We ran r²SCAN on Ti2Cr2C3 (R-3m) (keeping the Ti2Mo2C3 lattice) (remark: doubtful: the cells may be in different spin or electronic states, so their differences needn't come from the stated change) and found that its net magnetization is 0.64 μB/atom.

When NbMnGa (I4mm) is calculated with HSE (remark: doubtful), the net magnetization is 0.69 μB/atom.

We ran r²SCAN on MnV2S2Se2 (C2/m) (magnetic ordering: UUD) and found that its net magnetization is 0.42 μB/atom.

When Fe4CoGa5 (P4/mmm) (biaxially strained by +1% in the (001) plane) is calculated with BEEF-vdW, the net magnetization is 0.24 μB/atom.

When VFe2Pd6 (Fmmm) is calculated with r²SCAN (remark: doubtful), the net magnetization is 0.63 μB/atom.

We ran r2SCAN+rVV10 on Co2Pt (Cmcm) and found that its net magnetization is 1.39 μB/atom.

When Ni3Cd (I4/mmm) (alternating spin-up and spin-down (100) planes) is calculated with GGA-PBEsol, the net magnetization is 0.00 μB/atom.

When Fe4MnPd2Ni (P4/mmm) is calculated with GGA-PBEsol, the net magnetization is 1.96 μB/atom.